First-principles data

| formula | space group | method | result |
|---|---|---|---|
| PaLiNaTe3 | Cmcm, orthorhombic | r²SCAN+rVV10 | electron m* (∥ a) 2.6 m_e; effective electron mass in the b direction 10 m_e; me* along c 23 m_e |
| C13H11BrF3NO4 | P-1, triclinic | r²SCAN+rVV10 | electron m* at 20° relative to [1−10] 5.3 m_e; electron m* at 12° relative to [110] 12 m_e; electron effective mass in a direction tilted 9 degrees from the perpendicular to the ab plane 31 m_e |
| Al2AmS4 | Cccm | r2SCAN | electron m* (∥ a) 0.47 m_e; effective electron mass in the b direction 0.48 m_e; me* along c 1.3 m_e |
| NaYbCO3F2 | Pnma, orthorhombic | r2SCAN | electron m* (∥ a) 13 m_e |
| Au(O2)F | C2221 | r²SCAN+rVV10 | electron m* (∥ a) 0.93 m_e; me* along c 0.99 m_e; effective electron mass in the b direction 1.6 m_e |
| CsKNiC4N4 | C2/c, monoclinic | r2SCAN | effective electron mass at 8° to the a direction 4.7 m_e; electron effective mass in a direction tilted 8 degrees from the perpendicular to the ab plane 8.1 m_e; effective electron mass in the b direction 15 m_e |
| AgPd2S3 | P-3m1 | r2SCAN | effective mass of conduction electrons within the a–b plane 0.15 m_e; me* along c 0.90 m_e |
| Sn2OF2 | C2/m, monoclinic | r²SCAN+rVV10 | electron m* at 13° relative to [10−1] 0.83 m_e; effective electron mass in the b direction 1.2 m_e; electron m* at 9° relative to [101] 4.1 m_e |
| perovskite lanthanum rhodate | - | r2SCAN | me* along c 1.5 m_e; electron m* (∥ a) 1.6 m_e; effective electron mass in the b direction 9.3 m_e |
| PaPuCl5 | P21/m | r²SCAN+rVV10 | effective electron mass in the b direction 12 m_e; electron m* at 3° relative to [101] 28 m_e |
| Li2NaAsS4 | Pmn2_1, orthorhombic | r2SCAN | effective electron mass in the b direction 1.3 m_e; me* along c 1.4 m_e; electron m* (∥ a) 1.8 m_e |
| Cs2H6TeO6Cl2 | P2_1/c, monoclinic | r2SCAN | electron effective mass along a direction 2° from [001] 0.85 m_e; effective electron mass in the b direction 0.95 m_e; electron mass in a direction 2° away from the perpendicular to the b–c plane 0.98 m_e |
| HgCaF6 | R-3, rhombohedral | r2SCAN | effective mass of conduction electrons within the a–b plane 4.6 m_e; me* along c 5.1 m_e |
| Pb2CdO2At2 | C2/m, monoclinic | r²SCAN+rVV10 | effective electron mass in the b direction 0.29 m_e; effective electron mass at 12° to the a direction 0.40 m_e; electron effective mass in a direction tilted 12 degrees from the perpendicular to the ab plane 1.3 m_e |
| KSb2Se4 | P-1, triclinic | r²SCAN+rVV10 | effective electron mass at 18° to the a direction 0.30 m_e; electron effective mass at 25° from the b axis 1.2 m_e; electron m* at 13° relative to [1−11] 1.9 m_e |
| NpCsBr6 | R-3m, rhombohedral | r²SCAN+rVV10 | effective mass of conduction electrons within the a–b plane 4.0 m_e; me* along c 2.9 m_e |